Relaxed structures from a DFT study of interstitial H near the interface of pseudomorphic Ge on Si(001)

They can include metastable forms and reference structures, such as a clean host or a free molecule. Learned potentials proposed many of the starting structures, and made any amorphous part.

A periodic cell (Ge120HSi120, net moment 1 μB), relaxed in HSE06:
241
Lattice="12.174 0 0 0 12.174 0 0 0 33.8162" pbc="T T T"
Ge 7.909 0.618 0.705
Ge 11.561 1.836 0.704
Ge 3.035 3.057 0.71
Ge 6.691 4.272 0.707
Ge 10.343 5.49 0.706
Ge 1.823 6.708 0.707
Ge 5.478 7.927 0.711
Ge 9.127 9.14 0.704
Ge 0.605 10.358 0.704
Ge 4.257 11.575 0.706
Ge 12.171 0.01 2.169
Ge 3.648 1.227 2.17
Ge 7.301 2.444 2.17
Ge 10.952 3.661 2.169
Ge 2.428 4.882 2.173
Ge 6.083 6.097 2.172
Ge 9.735 7.314 2.171
Ge 1.214 8.533 2.171
Ge 4.868 9.751 2.174
Ge 8.519 10.965 2.169
Ge 1.824 0.615 3.628
Ge 5.476 1.832 3.628
Ge 9.128 3.049 3.628
Ge 0.604 4.268 3.63
Ge 4.258 5.485 3.63
Ge 7.91 6.702 3.63
Ge 11.563 7.92 3.629
Ge 3.041 9.137 3.629
Ge 6.695 10.356 3.63
Ge 10.346 11.571 3.628
Ge 6.086 0.006 5.091
Ge 9.738 1.223 5.089
Ge 1.215 2.44 5.089
Ge 4.868 3.657 5.09
Ge 8.52 4.875 5.09
Ge 12.171 6.093 5.091
Ge 3.65 7.31 5.09
Ge 7.302 8.527 5.091
Ge 10.955 9.745 5.09
Ge 2.433 10.962 5.09
Ge 11.565 1.828 6.55
Ge 3.043 3.045 6.549
Ge 7.913 0.611 6.551
Ge 6.695 4.263 6.55
Ge 10.346 5.481 6.551
Ge 1.825 6.698 6.55
Ge 5.477 7.915 6.55
Ge 9.13 9.133 6.551
Ge 0.608 10.35 6.55
Ge 4.26 11.567 6.55
Ge 0 0.001 8.011
Ge 3.652 1.218 8.011
Ge 7.305 2.436 8.011
Ge 10.957 3.653 8.011
Ge 2.435 4.87 8.01
Ge 6.087 6.088 8.011
Ge 9.739 7.306 8.012
Ge 1.217 8.523 8.012
Ge 4.869 9.74 8.011
Ge 8.521 10.958 8.012
Ge 1.827 0.606 9.472
Ge 5.479 1.823 9.471
Ge 9.132 3.041 9.471
Ge 0.611 4.258 9.471
Ge 4.262 5.476 9.472
Ge 7.914 6.693 9.472
Ge 11.566 7.911 9.473
Ge 3.044 9.128 9.472
Ge 6.696 10.344 9.471
Ge 10.349 11.562 9.472
Ge 9.74 1.214 10.933
Ge 1.219 2.431 10.933
Ge 4.871 3.649 10.932
Ge 8.524 4.866 10.932
Ge 0.004 6.083 10.932
Ge 3.654 7.301 10.934
Ge 7.306 8.518 10.934
Ge 10.958 9.736 10.934
Ge 2.436 10.953 10.934
Ge 6.086 12.169 10.931
Ge 7.914 0.599 12.39
Ge 11.568 1.818 12.393
Ge 3.046 3.036 12.393
Ge 6.698 4.254 12.392
Ge 10.354 5.469 12.39
Ge 1.829 6.689 12.395
Ge 5.481 7.907 12.394
Ge 9.133 9.123 12.394
Ge 0.611 10.341 12.395
Ge 4.262 11.559 12.394
Ge 7.304 2.423 13.849
Ge 9.747 7.294 13.85
Ge 3.655 1.211 13.856
Ge 10.959 3.642 13.853
Ge 2.439 4.861 13.854
Ge 6.091 6.079 13.854
Ge 1.221 8.514 13.857
Ge 4.872 9.732 13.855
Ge 8.524 10.949 13.855
Ge 0.003 12.166 13.857
Ge 1.83 0.599 15.316
Ge 5.482 1.817 15.315
Ge 9.131 3.024 15.306
Ge 0.613 4.248 15.312
Ge 4.266 5.466 15.313
Ge 7.924 6.68 15.306
Ge 11.569 7.901 15.314
Ge 3.048 9.12 15.315
Ge 6.699 10.339 15.314
Ge 10.351 11.554 15.314
Ge 9.742 1.205 16.779
Ge 1.22 2.425 16.781
Ge 4.872 3.641 16.782
Ge 8.52 4.846 16.767
Ge 0.003 6.072 16.776
Ge 3.659 7.292 16.777
Ge 7.32 8.507 16.766
Ge 10.961 9.727 16.779
Ge 2.441 10.947 16.78
Ge 6.092 12.165 16.781
Si 7.919 0.597 18.186
Si 11.568 1.813 18.184
Si 3.046 3.032 18.186
Si 6.701 4.247 18.185
Si 10.345 5.448 18.166
Si 1.831 6.68 18.178
Si 5.5 7.892 18.165
Si 9.136 9.117 18.183
Si 0.615 10.333 18.18
Si 4.267 11.554 18.185
Si 3.655 1.206 19.54
Si 7.308 2.423 19.54
Si 10.958 3.636 19.538
Si 2.437 4.859 19.54
Si 6.093 6.074 19.535
Si 9.732 7.268 19.509
Si 1.224 8.506 19.528
Si 4.902 9.716 19.51
Si 8.53 10.946 19.54
Si 0.005 12.16 19.532
Si 1.824 0.598 20.894
Si 5.48 1.817 20.898
Si 9.132 3.037 20.9
Si 0.609 4.246 20.897
Si 4.267 5.465 20.894
Si 7.916 6.687 20.893
Si 11.559 7.867 20.856
Si 3.08 9.096 20.855
Si 6.703 10.339 20.896
Si 10.357 11.563 20.896
Si 10.923 9.679 22.189
Si 2.502 10.926 22.188
Si 9.736 1.21 22.261
Si 1.224 2.423 22.259
Si 4.874 3.642 22.255
Si 8.522 4.867 22.257
Si 0 6.074 22.253
Si 3.661 7.291 22.25
Si 7.311 8.516 22.254
Si 6.087 12.166 22.256
Si 0.725 10.005 23.358
Si 7.906 0.619 23.617
Si 11.535 1.914 23.607
Si 3.052 3.023 23.613
Si 6.695 4.263 23.615
Si 10.336 5.512 23.613
Si 1.844 6.644 23.605
Si 5.484 7.906 23.61
Si 9.129 9.143 23.619
Si 4.265 11.551 23.619
H 0.304 11.262 24.294
Si 3.653 1.207 24.969
Si 7.298 2.444 24.978
Si 10.938 3.706 24.983
Si 2.446 4.838 24.975
Si 6.087 6.087 24.973
Si 9.729 7.327 24.976
Si 1.247 8.435 24.982
Si 4.876 9.731 24.971
Si 8.517 10.972 24.969
Si 12.056 0.348 25.234
Si 5.471 1.833 26.334
Si 9.121 3.059 26.337
Si 0.607 4.276 26.335
Si 4.26 5.482 26.331
Si 7.907 6.707 26.333
Si 11.558 7.926 26.33
Si 3.046 9.139 26.328
Si 6.695 10.358 26.332
Si 1.86 0.67 26.399
Si 10.28 11.597 26.401
Si 6.079 0.01 27.692
Si 9.702 1.253 27.733
Si 1.223 2.482 27.731
Si 4.866 3.662 27.695
Si 8.515 4.884 27.694
Si -0.001 6.104 27.691
Si 3.65 7.313 27.688
Si 7.302 8.533 27.69
Si 10.958 9.751 27.694
Si 2.425 10.961 27.692
Si 10.345 5.491 29.047
Si 1.824 6.713 29.049
Si 5.474 7.927 29.047
Si 9.127 9.143 29.048
Si 4.253 11.578 29.047
Si 7.881 0.634 29.077
Si 11.558 1.844 29.059
Si 3.05 3.081 29.078
Si 6.689 4.275 29.052
Si 0.603 10.363 29.055
Si 12.167 0.016 30.411
Si 3.646 1.232 30.409
Si 7.283 2.458 30.426
Si 10.951 3.669 30.413
Si 2.435 4.902 30.425
Si 6.081 6.103 30.407
Si 9.736 7.317 30.405
Si 1.214 8.536 30.408
Si 4.864 9.753 30.405
Si 8.515 10.97 30.407
Si 1.821 0.623 31.766
Si 5.463 1.842 31.777
Si 9.123 3.058 31.768
Si 0.605 4.278 31.769
Si 4.261 5.503 31.776
Si 7.909 6.709 31.763
Si 11.561 7.925 31.764
Si 3.04 9.145 31.765
Si 6.69 10.359 31.764
Si 10.341 11.577 31.765
Si 6.082 0.012 33.118
Si 9.733 1.229 33.117
Si 1.213 2.449 33.118
Si 4.858 3.669 33.125
Si 8.516 4.884 33.119
Si 12.169 6.101 33.12
Si 3.651 7.325 33.125
Si 7.3 8.533 33.117
Si 10.952 9.751 33.116
Si 2.431 10.97 33.117

A periodic cell (Ge120HSi120, net moment 1 μB), relaxed in HSE06:
241
Lattice="12.174 0 0 0 12.174 0 0 0 33.8162" pbc="T T T"
Ge 7.917 0.609 0.703
Ge 11.569 1.827 0.702
Ge 3.048 3.044 0.701
Ge 6.699 4.263 0.702
Ge 10.35 5.478 0.703
Ge 1.829 6.697 0.703
Ge 5.483 7.916 0.703
Ge 9.135 9.131 0.705
Ge 0.613 10.348 0.703
Ge 4.265 11.566 0.701
Ge 0.003 0 2.168
Ge 3.655 1.218 2.167
Ge 7.307 2.436 2.167
Ge 10.959 3.652 2.168
Ge 2.438 4.87 2.167
Ge 6.089 6.088 2.168
Ge 9.742 7.304 2.169
Ge 1.219 8.522 2.169
Ge 4.872 9.741 2.168
Ge 8.524 10.957 2.169
Ge 1.829 0.609 3.627
Ge 5.481 1.827 3.627
Ge 9.133 3.044 3.628
Ge 0.611 4.261 3.627
Ge 4.263 5.479 3.628
Ge 7.915 6.696 3.628
Ge 11.567 7.913 3.629
Ge 3.046 9.131 3.627
Ge 6.698 10.349 3.629
Ge 10.35 11.566 3.628
Ge 6.088 0.001 5.09
Ge 9.74 1.217 5.09
Ge 1.219 2.435 5.089
Ge 4.871 3.652 5.09
Ge 8.523 4.87 5.09
Ge 0.002 6.087 5.09
Ge 3.653 7.305 5.09
Ge 7.305 8.522 5.09
Ge 10.957 9.739 5.09
Ge 2.436 10.957 5.09
Ge 7.914 0.609 6.551
Ge 11.566 1.826 6.551
Ge 3.044 3.044 6.551
Ge 6.696 4.261 6.551
Ge 10.349 5.478 6.551
Ge 1.827 6.696 6.551
Ge 5.479 7.913 6.551
Ge 9.131 9.131 6.551
Ge 0.609 10.348 6.551
Ge 4.261 11.566 6.551
Ge -0.001 0 8.013
Ge 3.652 1.217 8.013
Ge 7.304 2.435 8.013
Ge 10.956 3.652 8.014
Ge 2.435 4.869 8.013
Ge 6.086 6.087 8.014
Ge 9.739 7.304 8.013
Ge 1.216 8.522 8.014
Ge 4.869 9.739 8.013
Ge 8.521 10.956 8.014
Ge 1.825 0.609 9.475
Ge 5.478 1.826 9.474
Ge 9.13 3.043 9.475
Ge 0.608 4.261 9.475
Ge 4.26 5.478 9.475
Ge 7.912 6.695 9.475
Ge 11.564 7.913 9.475
Ge 3.042 9.131 9.475
Ge 6.694 10.347 9.475
Ge 10.347 11.565 9.475
Ge 6.085 0 10.937
Ge 9.737 1.216 10.937
Ge 1.215 2.434 10.937
Ge 4.868 3.651 10.937
Ge 8.52 4.869 10.937
Ge 12.172 6.086 10.937
Ge 3.65 7.304 10.937
Ge 7.302 8.521 10.937
Ge 10.954 9.739 10.938
Ge 2.433 10.956 10.937
Ge 7.91 0.607 12.398
Ge 11.563 1.825 12.398
Ge 3.041 3.043 12.398
Ge 6.693 4.26 12.398
Ge 10.346 5.477 12.398
Ge 1.823 6.696 12.398
Ge 5.476 7.912 12.399
Ge 9.127 9.13 12.399
Ge 0.606 10.348 12.399
Ge 4.258 11.566 12.398
Ge 12.17 -0.001 13.861
Ge 3.648 1.216 13.861
Ge 7.3 2.433 13.86
Ge 10.953 3.65 13.861
Ge 2.431 4.869 13.859
Ge 6.083 6.085 13.86
Ge 9.736 7.303 13.859
Ge 1.214 8.521 13.861
Ge 4.867 9.739 13.86
Ge 8.517 10.956 13.862
Ge 1.822 0.608 15.321
Ge 5.474 1.825 15.32
Ge 9.126 3.041 15.319
Ge 0.605 4.259 15.319
Ge 4.256 5.476 15.32
Ge 7.91 6.694 15.318
Ge 11.561 7.912 15.32
Ge 3.041 9.132 15.319
Ge 6.691 10.347 15.322
Ge 10.344 11.564 15.321
Ge 6.08 -0.001 16.788
Ge 9.733 1.216 16.787
Ge 1.212 2.433 16.787
Ge 4.861 3.649 16.786
Ge 8.514 4.866 16.783
Ge 12.169 6.085 16.784
Ge 3.649 7.305 16.782
Ge 7.302 8.519 16.784
Ge 10.952 9.738 16.787
Ge 2.43 10.956 16.787
Si 7.907 0.607 18.192
Si 11.559 1.825 18.191
Si 3.037 3.04 18.194
Si 6.687 4.26 18.188
Si 10.341 5.475 18.185
Si 1.823 6.697 18.184
Si 5.476 7.909 18.187
Si 9.125 9.13 18.191
Si 0.604 10.346 18.191
Si 4.253 11.565 18.194
Si 12.169 -0.001 19.543
Si 7.293 2.434 19.541
Si 10.952 3.653 19.541
Si 2.432 4.874 19.537
Si 6.081 6.084 19.544
Si 9.733 7.299 19.538
Si 1.216 8.519 19.54
Si 4.869 9.735 19.538
Si 8.515 10.955 19.546
Si 3.639 1.213 19.553
Si 1.811 0.603 20.914
Si 5.469 1.823 20.904
Si 9.119 3.049 20.893
Si 0.608 4.266 20.892
Si 4.256 5.472 20.903
Si 7.908 6.695 20.899
Si 11.561 7.906 20.892
Si 3.047 9.124 20.893
Si 6.688 10.347 20.904
Si 10.342 11.565 20.9
Si 9.711 1.219 22.247
Si 10.937 9.725 22.247
Si 1.196 2.443 22.258
Si 4.857 3.645 22.265
Si 8.514 4.87 22.258
Si 12.17 6.086 22.255
Si 3.649 7.301 22.256
Si 7.295 8.519 22.258
Si 2.422 10.936 22.258
Si 6.068 12.169 22.264
Si 7.898 0.609 23.614
Si 11.52 1.87 23.594
Si 3.029 3.03 23.624
Si 6.688 4.259 23.616
Si 10.341 5.487 23.612
Si 1.826 6.683 23.613
Si 5.472 7.909 23.616
Si 9.12 9.129 23.613
Si 0.6 10.285 23.595
Si 4.242 11.56 23.625
H 1.401 0.476 23.934
Si 0.119 0.039 24.886
Si 3.654 1.215 24.994
Si 7.309 2.439 24.974
Si 10.945 3.673 24.982
Si 2.438 4.863 24.974
Si 6.086 6.086 24.974
Si 9.737 7.309 24.973
Si 1.22 8.497 24.982
Si 4.876 9.739 24.974
Si 8.534 10.964 24.966
Si 5.49 1.83 26.331
Si 9.129 3.05 26.335
Si 0.611 4.262 26.332
Si 4.262 5.477 26.333
Si 7.913 6.696 26.33
Si 11.565 7.906 26.334
Si 3.048 9.129 26.332
Si 6.706 10.351 26.33
Si 10.371 11.574 26.312
Si 1.857 0.617 26.389
Si 6.096 0.003 27.687
Si 9.755 1.22 27.678
Si 1.218 2.449 27.71
Si 4.875 3.653 27.69
Si 8.521 4.873 27.693
Si 0.001 6.084 27.694
Si 3.655 7.304 27.69
Si 7.31 8.524 27.686
Si 10.971 9.747 27.677
Si 2.446 10.944 27.71
Si 7.926 0.607 29.039
Si 6.698 4.264 29.049
Si 10.349 5.478 29.049
Si 1.829 6.696 29.047
Si 5.483 7.915 29.045
Si 9.139 9.138 29.037
Si 11.566 1.829 29.054
Si 3.053 3.05 29.054
Si 0.612 10.345 29.053
Si 4.276 11.565 29.052
Si 0.004 0.001 30.405
Si 3.658 1.218 30.404
Si 7.313 2.434 30.399
Si 10.956 3.655 30.409
Si 2.441 4.875 30.409
Si 6.091 6.09 30.405
Si 9.745 7.31 30.399
Si 1.22 8.519 30.408
Si 4.879 9.738 30.407
Si 8.53 10.958 30.401
Si 1.831 0.609 31.762
Si 5.486 1.826 31.759
Si 9.132 3.045 31.765
Si 0.613 4.262 31.762
Si 4.266 5.483 31.765
Si 7.919 6.7 31.759
Si 11.568 7.913 31.764
Si 3.049 9.132 31.762
Si 6.705 10.348 31.762
Si 10.353 11.566 31.763
Si 6.092 0.001 33.113
Si 9.742 1.218 33.115
Si 1.221 2.435 33.114
Si 4.875 3.653 33.112
Si 8.524 4.873 33.114
Si 0.003 6.087 33.116
Si 3.656 7.308 33.117
Si 7.311 8.523 33.116
Si 10.96 9.74 33.116
Si 2.439 10.957 33.114

A periodic cell (Ge120HSi120, charge -1), relaxed in HSE06:
241
Lattice="12.174 0 0 0 12.174 0 0 0 33.8162" pbc="T T T"
Ge 7.91 0.609 0.7
Ge 11.562 1.826 0.698
Ge 3.041 3.044 0.699
Ge 6.691 4.262 0.702
Ge 10.344 5.476 0.701
Ge 1.825 6.696 0.7
Ge 5.478 7.915 0.701
Ge 9.129 9.13 0.701
Ge 0.606 10.348 0.698
Ge 4.258 11.566 0.698
Ge 12.172 0.001 2.164
Ge 3.65 1.218 2.165
Ge 7.303 2.436 2.167
Ge 10.954 3.651 2.167
Ge 2.433 4.87 2.166
Ge 6.084 6.089 2.167
Ge 9.739 7.304 2.166
Ge 1.216 8.523 2.165
Ge 4.869 9.742 2.166
Ge 8.52 10.957 2.166
Ge 1.824 0.61 3.625
Ge 5.477 1.827 3.626
Ge 9.129 3.043 3.628
Ge 0.607 4.261 3.626
Ge 4.259 5.479 3.627
Ge 7.912 6.696 3.627
Ge 11.565 7.913 3.626
Ge 3.042 9.132 3.626
Ge 6.695 10.349 3.627
Ge 10.347 11.566 3.626
Ge 6.086 0.001 5.09
Ge 9.739 1.218 5.09
Ge 1.217 2.436 5.089
Ge 4.869 3.653 5.089
Ge 8.522 4.871 5.09
Ge 0 6.088 5.089
Ge 3.651 7.306 5.09
Ge 7.304 8.523 5.089
Ge 10.956 9.74 5.089
Ge 2.434 10.958 5.088
Ge 7.913 0.61 6.552
Ge 11.565 1.827 6.551
Ge 3.043 3.045 6.551
Ge 6.696 4.262 6.551
Ge 10.348 5.48 6.552
Ge 1.826 6.697 6.552
Ge 5.478 7.914 6.551
Ge 9.13 9.132 6.551
Ge 0.609 10.349 6.551
Ge 4.26 11.566 6.551
Ge 0.001 0.001 8.015
Ge 3.653 1.219 8.015
Ge 7.306 2.436 8.015
Ge 10.958 3.654 8.015
Ge 2.436 4.871 8.015
Ge 6.088 6.088 8.015
Ge 9.74 7.306 8.015
Ge 1.218 8.524 8.015
Ge 4.87 9.741 8.015
Ge 8.522 10.958 8.015
Ge 1.827 0.61 9.477
Ge 5.479 1.828 9.477
Ge 9.132 3.045 9.477
Ge 0.61 4.262 9.477
Ge 4.262 5.479 9.477
Ge 7.914 6.697 9.477
Ge 11.567 7.915 9.477
Ge 3.044 9.132 9.477
Ge 6.697 10.35 9.477
Ge 10.349 11.567 9.476
Ge 6.089 0.002 10.941
Ge 9.741 1.219 10.94
Ge 1.22 2.436 10.941
Ge 4.872 3.654 10.941
Ge 8.524 4.871 10.94
Ge 0.003 6.089 10.94
Ge 3.654 7.306 10.94
Ge 7.306 8.524 10.94
Ge 10.959 9.741 10.94
Ge 2.437 10.959 10.941
Ge 7.916 0.612 12.402
Ge 11.568 1.827 12.402
Ge 3.046 3.045 12.403
Ge 6.698 4.263 12.403
Ge 10.351 5.48 12.402
Ge 1.829 6.697 12.402
Ge 5.48 7.916 12.402
Ge 9.133 9.133 12.402
Ge 0.611 10.35 12.403
Ge 4.263 11.568 12.403
Ge 0.004 0.002 13.867
Ge 3.655 1.219 13.868
Ge 7.307 2.437 13.867
Ge 10.959 3.653 13.864
Ge 2.438 4.871 13.866
Ge 6.089 6.09 13.863
Ge 9.743 7.306 13.864
Ge 1.222 8.524 13.864
Ge 4.873 9.742 13.866
Ge 8.527 10.96 13.864
Ge 1.83 0.611 15.329
Ge 5.482 1.829 15.328
Ge 9.134 3.045 15.326
Ge 0.611 4.26 15.325
Ge 4.265 5.481 15.326
Ge 7.915 6.699 15.323
Ge 11.571 7.914 15.324
Ge 3.047 9.134 15.326
Ge 6.701 10.353 15.324
Ge 10.351 11.568 15.327
Ge 6.093 0.002 16.794
Ge 9.744 1.22 16.794
Ge 1.221 2.437 16.795
Ge 4.872 3.656 16.793
Ge 8.522 4.874 16.789
Ge 0.003 6.086 16.788
Ge 3.656 7.308 16.791
Ge 7.312 8.527 16.788
Ge 10.966 9.741 16.79
Ge 2.44 10.959 16.795
Si 7.919 0.612 18.199
Si 11.569 1.828 18.201
Si 3.048 3.047 18.199
Si 6.7 4.263 18.198
Si 10.348 5.481 18.192
Si 1.829 6.694 18.192
Si 5.486 7.922 18.191
Si 9.14 9.132 18.193
Si 0.614 10.35 18.201
Si 4.268 11.567 18.199
Si 3.655 1.219 19.55
Si 10.958 3.66 19.545
Si 6.092 6.096 19.542
Si 9.745 7.307 19.55
Si 1.223 8.517 19.545
Si 8.537 10.957 19.547
Si 0.014 0.005 19.555
Si 7.306 2.437 19.555
Si 2.433 4.872 19.55
Si 4.871 9.738 19.551
Si 1.838 0.615 20.918
Si 5.481 1.826 20.913
Si 9.137 3.045 20.908
Si 0.607 4.255 20.907
Si 4.268 5.487 20.897
Si 7.918 6.696 20.907
Si 11.571 7.919 20.908
Si 3.038 9.138 20.906
Si 6.708 10.346 20.896
Si 10.357 11.572 20.913
Si 9.751 1.226 22.275
Si 1.235 2.438 22.276
Si 4.89 3.674 22.257
Si 8.53 4.871 22.266
Si 0.006 6.089 22.259
Si 3.654 7.309 22.257
Si 7.308 8.522 22.263
Si 10.967 9.744 22.271
Si 2.447 10.968 22.275
Si 6.117 12.167 22.258
Si 7.923 0.617 23.627
Si 11.582 1.834 23.626
Si 3.052 3.114 23.594
Si 6.712 4.248 23.625
Si 10.356 5.483 23.62
Si 1.826 6.711 23.62
Si 5.484 7.899 23.619
Si 9.133 9.136 23.62
Si 0.618 10.364 23.626
Si 4.307 11.514 23.594
H 2.062 0.689 23.786
Si 3.39 1.131 24.779
Si 0.012 0.011 24.983
Si 7.265 2.416 24.998
Si 10.949 3.652 24.977
Si 2.441 4.898 24.981
Si 6.09 6.074 24.974
Si 9.74 7.307 24.976
Si 1.212 8.533 24.974
Si 4.887 9.719 24.98
Si 8.512 10.956 24.981
Si 5.35 1.784 26.235
Si 9.113 3.038 26.323
Si 0.611 4.258 26.329
Si 4.267 5.476 26.343
Si 7.912 6.695 26.332
Si 11.565 7.916 26.334
Si 3.042 9.136 26.331
Si 6.692 10.352 26.343
Si 10.344 11.567 26.321
Si 1.79 0.598 26.394
Si 6.066 0.033 27.655
Si 9.728 1.215 27.684
Si 1.211 2.443 27.714
Si 4.873 3.614 27.655
Si 8.516 4.864 27.686
Si 12.173 6.084 27.687
Si 3.654 7.308 27.689
Si 7.305 8.523 27.691
Si 10.95 9.744 27.687
Si 2.435 10.949 27.715
Si 7.894 0.608 29.03
Si 11.549 1.831 29.049
Si 3.053 3.051 29.043
Si 6.679 4.253 29.029
Si 10.343 5.477 29.042
Si 1.826 6.695 29.044
Si 5.478 7.915 29.048
Si 9.13 9.13 29.047
Si 4.272 11.567 29.044
Si 0.602 10.339 29.052
Si 12.169 0.001 30.399
Si 3.65 1.218 30.397
Si 7.297 2.434 30.393
Si 10.945 3.654 30.407
Si 2.437 4.87 30.402
Si 6.084 6.081 30.395
Si 9.736 7.302 30.402
Si 1.211 8.516 30.407
Si 4.873 9.743 30.404
Si 8.515 10.962 30.395
Si 1.823 0.61 31.755
Si 5.475 1.827 31.756
Si 9.118 3.044 31.759
Si 0.606 4.261 31.756
Si 4.26 5.482 31.76
Si 7.908 6.693 31.757
Si 11.56 7.908 31.764
Si 3.042 9.131 31.757
Si 6.697 10.348 31.761
Si 10.342 11.565 31.756
Si 6.085 0.002 33.111
Si 9.734 1.218 33.11
Si 1.215 2.435 33.109
Si 4.867 3.653 33.111
Si 8.515 4.869 33.113
Si 12.171 6.083 33.115
Si 3.652 7.307 33.112
Si 7.305 8.521 33.111
Si 10.953 9.74 33.11
Si 2.432 10.958 33.109
